Q: What does HSE06 give for Pd$_2$RbCs$_3$H$_8$ (P$\bar{4}$, #81) (remark: doubtful: it includes the strain energy of another functional's geometry)?
A: The mixing energy relative to Cs$_2$PdH$_4$ and Rb$_2$PdH$_4$ in the P42/mnm structure is 2.294 meV atom⁻¹.